At the PBEsol level, V(P)^{0} (site 2 of 3) in In4AlP3Sb2 in Cm (30-atom cell) shows an average outward displacement of the defect's nearest neighbors of -0.421 Å and a maximum change in position of a host atom of 0.651 Å. At the PBEsol+D3(BJ) level, an AlN(110) slab in F-43m (6.2 Å film) (remark: doubtful: it includes the strain energy of another functional's geometry) shows a surface energy of 2.82 J m-2. According to WC, a TiPdSi2(010) slab in P21/m (5.3 Å film) has an E_vac − EF of 4.41 eV. According to HSE06@PBE, Zn2SiO4 phase II has a theoretical widest DOS gap near the Fermi level EF of 4.710 eV and a theoretical electronic gap between occupied and empty levels of 4.710 eV. As measured, Zn2SiO4 (willemite, R-3) has a band gap of 5.4 eV. At the PBE level, PbSi2Ge3 in I-4m2 shows a formation energy per atom of 0.17 eV atom⁻¹. According to PBEsol, V2AlC MAX phase has a mean atomic volume of 11.7 A^3/atom. According to LDA, a double perovskite Cs2AgInF6(110) slab in Fm-3m (6.4 Å film) has a valence band maximum below the vacuum level of 6.57 eV. At the PBEsol level, V(C)^{0} (next to 6 Nb) in HfNb3C4 in R-3m (32-atom cell, from the pure elements) shows an energy of formation of 0.24 eV.